According to DFT-r2SCAN, a gallium dangling bond back-bonded to three nitrogen atoms near the interface of SiO2 on polar Al0.25Ga0.75N faces (0.6 Å into the Al0.25Ga0.75N from interface 1, the metal face, (0001), of Al0.25Ga0.75N against SiO2, total charge 0, reaction: among the atoms of Ga• + HCl, a step that breaks Ga-Cl, Ga-H, Ga-O and Cl-H and forms Al-Cl and O-H) (remark: one path at one site in one model; may include a change elsewhere in the stack; not checked against measurements) has an energy of the initial state with respect to the neutral dangling bond plus free HCl of -0.36 eV and a relative energy of the final state (zero: separated neutral dangling bond and HCl gas molecule) of -1.29 eV.